Computed values

With r2SCAN meta-GGA, we obtain for CoNiSi2 (P21/m, #11) (SL with (m, n) = (1, 1)) an average distance from Ni to its 10 nearest neighbors of 2.486 Å and an average distance from Co to its 10 nearest neighbors of 2.456 Å.